Calculated properties

| crystal | case | method | remark | hafnium 4f7/2 core-electron binding energy shift (ΔCEBE) from the same level in the substrate [eV] |
|---|---|---|---|---|
| a-HfO$_{2}$ with F coverage of 6.7 nm⁻² | surface Hf atom (bonded to 5 O and F, and to Cl of the adsorbate; 3.3 Å below the adsorbate-free surface's top heavy atom) beside intact adsorbed AlMe2Cl, θ = 0.84 nm⁻² | PBEsol ΔSCF on r²SCAN+rVV10 geometries | its lab check passed, but had no case like this; one small patch, and a learned potential made the glass; the surface is metastable, as it has a lower form; less sure for a transition metal in a compound | 0.74 |